Computed values

compound	symmetry	case	theory	result	expt.
Ni$_{2}$Si$_{2}$Y	I4/mmm	-	DFT-r2SCAN	ρ 5.89 g/cm³; crystal binding energy relative to isolated atoms 5.43 eV/atom; electronic density of states at the Fermi level N(E$_{F}$) 0.58 per eV per atom	-
MoNa$_{3}$O$_{4}$	Pmn2$_{1}$	-	r2SCAN+U	ρ 3.07 g/cm³; formation energy ΔE$_{cp}$ relative to the most competing phases 59 meV atom⁻¹	-
BaUS3	Pnma	-	DFT-r2SCAN	ρ 5.49 g/cm³; formation energy ΔE$_{cp}$ relative to the most competing phases -14 meV atom⁻¹; crystal binding energy relative to isolated atoms 5.41 eV/atom	density 5.6 g/cm³ (GdFeO3 type, X-ray density, X-ray powder diffraction)
TiV5B2	Pmmn	-	DFT-PBE	ρ 5.74 g/cm³; formation energy ΔE$_{cp}$ relative to the most competing phases 58 meV atom⁻¹; crystal binding energy relative to isolated atoms 5.99 eV/atom; electronic density of states at the Fermi level N(E$_{F}$) 1.13 per eV per atom	-
Ag$_{2}$In$_{2}$S$_{5}$Zn	Cm	-	DFT-r2SCAN	ρ 4.75 g/cm³; formation energy ΔE$_{cp}$ relative to the most competing phases 21 meV atom⁻¹; crystal binding energy relative to isolated atoms 3.31 eV/atom	-
KLiMn2O4	C2/m	-	r2SCAN+U+rVV10	ρ 4.19 g/cm³; formation energy ΔE$_{cp}$ relative to the most competing phases 22 meV atom⁻¹	-
MnO(OH)2	Cm	-	r2SCAN+rVV10	ρ 3.59 g/cm³; formation energy ΔE$_{cp}$ relative to the most competing phases 35 meV atom⁻¹; crystal binding energy relative to isolated atoms 4.32 eV/atom	MnO(OH)2 (amorphous): density 2.58 g/cm³
Br$_{6}$CuLiTi	P1	-	r2SCAN+rVV10	ρ 4.41 g/cm³; formation energy ΔE$_{cp}$ relative to the most competing phases 6 meV atom⁻¹; crystal binding energy relative to isolated atoms 3.37 eV/atom	-
B$_{2}$C$_{2}$Ce	Pbam	-	DFT-PBE	ρ 5.54 g/cm³; formation energy ΔE$_{cp}$ relative to the most competing phases 61 meV atom⁻¹; crystal binding energy relative to isolated atoms 6.88 eV/atom; electronic density of states at the Fermi level N(E$_{F}$) 0.54 per eV per atom	-
ferroelectric lithium metatantalate	-	-	DFT-PBE	ρ 7.23 g/cm³; formation energy ΔE$_{cp}$ relative to the most competing phases -34 meV atom⁻¹; crystal binding energy relative to isolated atoms 6.53 eV/atom	density 7450 kg/m³, or 7.45 g/cm³ (single crystal, trigonal 3m)
FeLuMnO$_{4}$	P2$_{1}$/m	-	DFT-r2SCAN	ρ 6.71 g/cm³; formation energy ΔE$_{cp}$ relative to the most competing phases 31 meV atom⁻¹; crystal binding energy relative to isolated atoms 5.91 eV/atom	-
Ni2Ge	P-62m	-	DFT-r2SCAN	ρ 9.01 g/cm³; formation energy ΔE$_{cp}$ relative to the most competing phases 6 meV atom⁻¹; crystal binding energy relative to isolated atoms 4.65 eV/atom; electronic density of states at the Fermi level N(E$_{F}$) 0.32 per eV per atom	-
rock salt manganous oxide	-	-	r2SCAN+U	ρ 5.38 g/cm³; formation energy ΔE$_{cp}$ relative to the most competing phases -104 meV atom⁻¹	density 5440 kg/m³ (293 K)
Cd$_{2}$Te$_{3}$Tl$_{2}$	Imm2	-	DFT-r2SCAN	ρ 7.11 g/cm³; formation energy ΔE$_{cp}$ relative to the most competing phases 22 meV atom⁻¹; crystal binding energy relative to isolated atoms 2.33 eV/atom	-
CsLiMn$_{2}$P$_{2}$	P4/nmm	-	r2SCAN+rVV10	ρ 4.07 g/cm³; formation energy ΔE$_{cp}$ relative to the most competing phases 6 meV atom⁻¹; crystal binding energy relative to isolated atoms 3.45 eV/atom	-
CsH$_{3}$Pb	Pm$\bar{3}$m	-	DFT-r2SCAN	ρ 5.72 g/cm³; formation energy ΔE$_{cp}$ relative to the most competing phases 190 meV atom⁻¹; crystal binding energy relative to isolated atoms 2.07 eV/atom	-
double perovskite lanthanum cobalt manganese oxide	P2$_{1}$/c	-	r2SCAN+U	ρ 6.84 g/cm³; formation energy ΔE$_{cp}$ relative to the most competing phases -37 meV atom⁻¹	-
F$_{2}$Hf$_{5}$Hg	P3m1	-	r2SCAN+rVV10	ρ 12.57 g/cm³; formation energy ΔE$_{cp}$ relative to the most competing phases 120 meV atom⁻¹; crystal binding energy relative to isolated atoms 5.73 eV/atom; electronic density of states at the Fermi level N(E$_{F}$) 0.36 per eV per atom	-
Bi$_{2}$O$_{5}$V	I4mm	-	r2SCAN+U	ρ 8.06 g/cm³	-
YMnSi	P4/nmm	-	DFT-PBE	ρ 5.18 g/cm³; formation energy ΔE$_{cp}$ relative to the most competing phases -1 meV atom⁻¹; crystal binding energy relative to isolated atoms 4.80 eV/atom; electronic density of states at the Fermi level N(E$_{F}$) 0.76 per eV per atom	-
Cr2As	P4/nmm	-	DFT-PBE	ρ 7.37 g/cm³; formation energy ΔE$_{cp}$ relative to the most competing phases 87 meV atom⁻¹; crystal binding energy relative to isolated atoms 3.79 eV/atom; electronic density of states at the Fermi level N(E$_{F}$) 0.72 per eV per atom	density 7.04 g/cm³
LiBaF3	Pm-3m	-	DFT-r2SCAN	ρ 5.29 g/cm³; formation energy ΔE$_{cp}$ relative to the most competing phases -17 meV atom⁻¹; crystal binding energy relative to isolated atoms 5.03 eV/atom	density 5.2 g/cm³
SrCoO$_{3}$ (strontium cobaltate)	P4/mbm	-	DFT-r2SCAN	ρ 5.72 g/cm³; crystal binding energy relative to isolated atoms 4.96 eV/atom; electronic density of states at the Fermi level N(E$_{F}$) 0.27 per eV per atom	SrCoO3 (perovskite, Pm-3m): density 5.605 g/cm³ (from unit-cell volume)
N$_{2}$TiV	R$\bar{3}$m	spin-restricted	DFT-r2SCAN	ρ 5.83 g/cm³; crystal binding energy relative to isolated atoms 6.29 eV/atom; electronic density of states at the Fermi level N(E$_{F}$) 0.539 per eV per atom	-
V2Ni7Rh	Pm	-	DFT-PBE	ρ 8.85 g/cm³; formation energy ΔE$_{cp}$ relative to the most competing phases 49 meV atom⁻¹; crystal binding energy relative to isolated atoms 5.15 eV/atom; electronic density of states at the Fermi level N(E$_{F}$) 1.60 per eV per atom	-
Fe2PoO5	P4/mmm	-	r2SCAN+U	ρ 5.97 g/cm³; formation energy ΔE$_{cp}$ relative to the most competing phases 94 meV atom⁻¹	-
rhombohedral diarsenic tritelluride	-	-	r2SCAN+rVV10	ρ 6.24 g/cm³; formation energy ΔE$_{cp}$ relative to the most competing phases 17 meV atom⁻¹; crystal binding energy relative to isolated atoms 2.72 eV/atom	As2Te3 (C2/m): cohesive energy 2.64 eV per atom (heats of formation); As2Te3 (monoclinic, C2/m): density 6.25 g/cm³
V7O8	I-42m	-	r2SCAN+U	ρ 5.23 g/cm³; formation energy ΔE$_{cp}$ relative to the most competing phases 25 meV atom⁻¹; electronic density of states at the Fermi level N(E$_{F}$) 0.40 per eV per atom	-
Co$_{3}$Pr$_{2}$Si$_{5}$	Ibam	-	DFT-PBE	ρ 6.26 g/cm³; formation energy ΔE$_{cp}$ relative to the most competing phases 12 meV atom⁻¹; electronic density of states at the Fermi level N(E$_{F}$) 0.58 per eV per atom	-
BeSe$_{3}$Si	P4$_{2}$/mnm	-	r2SCAN+rVV10	ρ 4.15 g/cm³; formation energy ΔE$_{cp}$ relative to the most competing phases 22 meV atom⁻¹; crystal binding energy relative to isolated atoms 4.02 eV/atom	-
CrCs$_{2}$PS$_{5}$	P2$_{1}$/m	-	r2SCAN+rVV10	ρ 3.15 g/cm³; formation energy ΔE$_{cp}$ relative to the most competing phases 86 meV atom⁻¹; crystal binding energy relative to isolated atoms 3.70 eV/atom	-
ClCrMnS$_{2}$	Pnma	-	DFT-r2SCAN	ρ 3.61 g/cm³; formation energy ΔE$_{cp}$ relative to the most competing phases 81 meV atom⁻¹; crystal binding energy relative to isolated atoms 3.96 eV/atom	-